Simulation summary

[PBEsol on r2SCAN+rVV10 geometries] free-standing HfO2 slab (parent phase: monoclinic P21/c, orientation: (001), cation layers: 6), 2×1 cell, bare, doped with 2 Sm for Hf and 1 O vacancy per 53 Å² cell, dopants in the second cation layer (remark: the same calculation in r2SCAN+rVV10 missed its lab check; includes a move of the O vacancy to the surface; the doped film is only metastable with the dopants in the middle): segregation energy from the film center, negative if favorable = -0.419 eV per Sm